DFT results

ordered AlSb0.75As0.25 (P-43m, #215), interstitial P atom, ordered alloy / r²SCAN+rVV10 (remark: the guest may have taken a host atom's site) / Bader charge of the P atom (defect charge +3): -2.03 e
Si2ON2 (Cmc21), P on N's site / r2SCAN (remark: this charge state isn't settled) / Bader charge of the P atom (defect charge -4): -1.81 e